When aqueous Si-O bond rupture in the Si(NH$_{2}$)$_{2}$(OH)-OSiH$_{3}$ cluster model of Si oxynitride with HF$_{2}$⁻ as the etching species (3 further explicit waters, etchant at 1 mol/L, an alternative to the lowest path found, associative path) is calculated with ωB97M-V/SMD//B3LYP-D4 (remark: this method missed its lab check), the maximum Gibbs energy rise from the reactants or any minimum to a later transition state at 25 °C is 76.4 kJ mol⁻¹.
We ran r2SCAN-D4/SMD//B3LYP-D4 on the aqueous cleavage of the In-O bond of In(OH)2(H2O)-OZn(OH)(H2O)2 (a cluster model of an oxide of In, Ga, Zn or Sn, such as IGZO or ITO) by HF with H3O⁺ (3 further explicit waters, etchant at 1 mol/L, its parts already together, a path on which the metal first binds the new group) (remark: this method missed its lab check; the metal has fewer neighbors than in many solids, so may react far more easily than its film; the metal may hold too few waters; ωB97M-V's barriers on metals are below measured ones; forms with a further bridge, which can be much lower, were left out) and found that its maximum Gibbs energy rise from the reactants or any minimum to a later transition state at 25 °C is 39.9 kJ mol⁻¹ and its log10 of the per-bond transition state theory rate in s⁻¹ at 25 °C with 1 M preformed etchant complex is 5.8.
We ran r2SCAN-D4/SMD//B3LYP-D4 on the aqueous cleavage of the Si-O bond of Si(OH)3-OH by two HF (3 further explicit waters, etchant at 1 mol/L, its parts already together, an alternative to the lowest path found, associative path) (remark: this method missed its lab check) and found that its maximum Gibbs energy rise from the reactants or any minimum to a later transition state at 25 °C is 53.9 kJ mol⁻¹.
When wet-chemical Si-H bond oxidation by aqueous PAA (peracetic acid) in a Si(SiH$_{3}$)$_{2}$(OH)-H cluster representing silicon (3 further explicit waters, etchant at 1 mol/L, an alternative to the lowest path found, one-step oxidation) is calculated with r2SCAN-D4/SMD//B3LYP-D4 (remark: this method missed its lab check), the maximum Gibbs energy rise from the reactants or any minimum to a later transition state at 25 °C is 63.4 kJ mol⁻¹.